Calculated properties

CH3CH2I* → CH3CHI* + H* on Cp-precovered Rh(111) (1.9 Cp/nm²), cell cross-section 1.57 nm^2 | optB88-vdW//rev-vdW-DF2 (remark: the same calculation in rev-vdW-DF2 missed its lab check on clean surfaces' barriers; only an estimate, as no saddle converged; a reactant or product has no intact minimum; further bonds break past the saddle) | energy barrier for the surface reaction from the adsorbed initial state: 0.45 eV
baddeleyite-type hafnium oxide, C_O–Li_i, charge +1, on the O site with 4 Hf at 2.14 to 2.25 Å, atom: Li with 5 O at 1.86 to 2.40 Å, 1 C at 2.26 Å and 5 Hf at 2.59 to 2.81 Å, part of the defect | r²SCAN ΔSCF (remark: such values missed their lab check, which had only other elements) | Li 1s XPS chemical shift vs. Li on the Hf site (q = -3): 1.04 eV | initial-state contribution to the Li 1s core-level shift relative to substitutional Li on the Hf site in charge state -3: 1.78 eV | final-state contribution to the Li 1s core-level shift relative to Li on the Hf site in charge state -3: -0.74 eV
initially unpassivated silicon (111), 2×2 adatom model with rest atoms, after adsorbing 3.9 iodine atoms per nm², 1.53 nm^2 surface supercell | rev-vdW-DF2//r²SCAN+rVV10 (remark: a rebuilt layer, which a real surface needn't reach; r2SCAN+rVV10 missed its lab check on level shifts) | vacuum-level shift ΔE_vac from the unmodified surface, with the slab-interior potential as reference: 0.26 eV
V_O–H pair near the amorphous Al2O3/β-Ga2O3(-201) heterointerface, within non-crystalline Al2O3, 5.0 Å from interface no. 1 | HISS (remark: one site in one model; a lower structure may be missing; the passivant doesn't stay bonded at the defect; not checked against measurements) | passivation reaction energy (negative if exothermic) exchanging atoms with H2 molecules (Fermi level at mid-gap of β-Ga2O3): -0.93 eV
OH-terminated α-cristobalite SiO2(101) with 4.9 single Si-OH groups per nm², band of the antisymmetric Si-O stretch of O bonded to two Si (one mode per cell) at the reacting site before the step O-SiH3* + H2O → O-SiH2(OH)* + H2 (earlier: SiH3(NiPr2) binds at O-H and loses NiPr2 as HNiPr2), supercell cross-section 1.6 nm² | rev-vdW-DF2 (remark: such values missed their lab check in r2SCAN+rVV10) | harmonic vibrational frequency: 1121 cm^-1
one Ta adatom on free-standing monolayer 1H-MoS2 with two S vacancies, one per face at the closest possible separation, under 2% biaxial tensile strain | RPBE on r²SCAN+rVV10 geometries (remark: the same calculation in r2SCAN+rVV10 missed its lab check) | depth of the deepest binding site below the free-atom energy (positive if bound): 5.85 eV | transition-state energy for penetration relative to the free atom: -3.10 eV | most favorable site energy, adatom on the perfect sheet as reference: -3.27 eV | energy relative to an adatom on the pristine sheet at the transition state for passing through: -0.52 eV
titanium nitride (TiN) (space group Fm-3m), ordered V-for-Ti substitution (1 per 8 Ti sites), neutral Ti7VN8 cell of symmetry Fm-3m, in tension along [100], other stresses relaxed | r2SCAN | σ_true at 1% tensile strain: 5.31 GPa | σ_true at 2.5% tensile strain: 12.2 GPa | σ_true at 5% tensile strain: 21.3 GPa | σ_true at 7.5% tensile strain: 27.7 GPa | σ_true at 10% tensile strain: 31.7 GPa | σ_true at 12.5% tensile strain: 33.6 GPa
bilayer of GaSe-type Ga2SSe (S-Ga-Ga-Se from the bottom) on ZrS2 in AbC AccA stacking, site letters run upward, cations lowercase and anions uppercase, layers constrained to equal in-plane lattice constants | LDA (remark: not checked against measurements) | d_int (distance between the layers' facing atomic planes): 2.882 Å | electrostatic potential difference (vacuum above minus vacuum below): 277.1 mV | rigid-layer shear mode frequency: 18.3 cm^-1 | LB mode frequency (rigid-layer approximation): 37.0 cm^-1
BCl3 adsorption complex on clean Nb(110), molecularly adsorbed at 0.81 per nm² | r²SCAN+rVV10 (remark: this method missed its lab check; at best metastable, as a reacted form is lower in r2SCAN+rVV10) | adsorption energy (negative if bound): -2.54 eV
the sublimation Hf2(C6H15NSi)2(NMe2)4(s) → Hf2(C6H15NSi)2(NMe2)4(g) (C6H15NSi has SMILES CC[Si]([N-2])(CC)CC), molecular crystal, space group P21/c, 2 formula units per primitive cell, hypothetical packing copied from the Ti analogue | PBE0-D4//rev-vdW-DF2 (remark: the same calculation in rev-vdW-DF2 missed its lab check on differences between like compounds) | static sublimation energy without vibrational contributions: 125.3 kJ mol⁻¹ | molar enthalpy of sublimation at T = 298 K: 122.9 kJ mol⁻¹ | D4 dispersion contribution to the static sublimation energy: 146.0 kJ mol⁻¹
a-InGaZnO4 cooled at a rate of 3 × 10¹² K/s, metal with a share of the trapped electrons at interstitial H (charge -1; with two electrons trapped on metals) | r2SCAN (remark: such values missed their lab check, which had only other elements; a learned potential made the glass; most sites may ionize in a larger cell; some sites aren't minima in HSE06; most sites include a lasting rearrangement of the glass; most sites are probably less stable than at charge +1) | mean magnitude of the ¹¹⁵In quadrupolar coupling constant C_Q over the 7 sites coordinated by 5 O: 218 MHz
hydroxylated tetragonal SrTiO3(001) surface with SrO termination in reconstructed form, carrying OH that bridge two Sr and lattice OH, after 3.3 OH per nm² were exchanged for Cl, 1.21 nm^2 surface supercell | r²SCAN+rVV10 | E_VBM − E_vac for the upper half of the slab: -7.55 eV | conduction band minimum of the slab's upper half relative to vacuum: -4.95 eV